| Compound | Space group | Method | Result |
|---|---|---|---|
| Mo3Mg2O8 | P63mc, #186 | Boltzmann equation in r2SCAN+U | wave-like tunneling fraction of the lattice thermal conductivity at 300 K from the Boltzmann transport equation with r2SCAN+U 1.97 %; κL,max/κL,min at 300 K from the r²SCAN+U phonon BTE 1.90; lattice thermal conductivity along the least conductive direction at 300 K (BTE, r2SCAN+U) 12.02 W/(m·K); average phonon linewidth-to-frequency ratio at 300 K from the Boltzmann transport equation with r2SCAN+U 0.80 %; r2SCAN+U direction-averaged lattice thermal conductivity κL at 300 K 19.2 W/(m·K) |
| WNiSrBaO6 | F-43m, #216 | Boltzmann equation in r2SCAN+U | wave-like tunneling fraction of the lattice thermal conductivity at 300 K from the Boltzmann transport equation with r2SCAN+U 18.41 %; average phonon linewidth-to-frequency ratio at 300 K from the Boltzmann transport equation with r2SCAN+U 3.82 % |
| Mn3Ba4O10 | Cmce, #64 | Boltzmann equation in r2SCAN+U | wave-like tunneling fraction of the lattice thermal conductivity at 300 K from the Boltzmann transport equation with r2SCAN+U 13.44 %; average phonon linewidth-to-frequency ratio at 300 K from the Boltzmann transport equation with r2SCAN+U 1.85 % |
| MnNiCuO4 | Imma, #74 | Boltzmann equation in r2SCAN+U | wave-like tunneling fraction of the lattice thermal conductivity at 300 K from the Boltzmann transport equation with r2SCAN+U 6.00 %; mode-averaged phonon linewidth normalized by frequency at 300 K in r2SCAN with a Hubbard U correction 1.9 % |